alpha-Al$_{2}$O$_{3}$ in R$\bar{3}$c, No. 167, Y$_{Al}$–O$_{i}$ center, charge -1, spin 1/2, about C1 symmetry, nucleus: O with 4 Al at 1.85 to 1.98 Å, 2.23 Å from the atom with the most spin by HSE (remark: this charge is never the stable one) => smallest-magnitude principal value of the ¹⁷O hyperfine tensor -16.1 MHz, ¹⁷O principal hyperfine coupling constant (middle by magnitude) -16.2 MHz, oxygen-17 hyperfine interaction tensor eigenvalue farthest from zero -34.4 MHz, core contribution to the ¹⁷O Fermi contact term 4.48 MHz
HfO$_{2}$ in Pca2$_{1}$, No. 29, F$_{O}$–Y$_{Hf}$ center, charge +1, spin 1/2, on the O site with 3 Hf at a mean 2.10 Å, about C1 symmetry, nucleus: O with 3 Hf at 2.04 to 2.28 Å, 2.39 Å from the atom with the most spin by HSE (remark: the electron may be partly the host's own) => smallest-magnitude principal value of the ¹⁷O hyperfine tensor 6.36 MHz, ¹⁷O principal hyperfine coupling constant (middle by magnitude) 7.12 MHz, oxygen-17 hyperfine interaction tensor eigenvalue farthest from zero -116 MHz, core contribution to the ¹⁷O Fermi contact term 35.2 MHz
periclase (MgO), Tc$_{Mg}$, charge 0, spin 1/2, about D4h symmetry, nucleus: O with 5 Mg at 2.07 to 2.12 Å and 1 Tc at 2.15 Å, 2.15 Å from the atom with the most spin, mean of 4 alike by HSE => smallest-magnitude principal value of the ¹⁷O hyperfine tensor 4.55 MHz, ¹⁷O principal hyperfine coupling constant (middle by magnitude) 5.89 MHz, oxygen-17 hyperfine interaction tensor eigenvalue farthest from zero -12.6 MHz, core contribution to the ¹⁷O Fermi contact term 3.39 MHz
m-ZrO$_{2}$, Nb$_{Zr}$–Y$_{Zr}$ center, charge +1, spin 1/2, about C1 symmetry, nucleus: O with 2 Zr at 2.17 to 2.19 Å and 1 Y at 2.36 Å, with the most spin by HSE => smallest-magnitude principal value of the ¹⁷O hyperfine tensor 78.4 MHz, ¹⁷O principal hyperfine coupling constant (middle by magnitude) 79.1 MHz, oxygen-17 hyperfine interaction tensor eigenvalue farthest from zero -287 MHz, core contribution to the ¹⁷O Fermi contact term 103 MHz